With RPBE//rev-vdW-DF2, we obtain for cyclo[C(CHC)CH(O)CCHCHCH] adsorbed on Ru(10-15) (remark: the same calculation in rev-vdW-DF2 missed its lab check) a formation energy E_f with respect to gaseous CH4, H2O and H2 of 11.00 eV.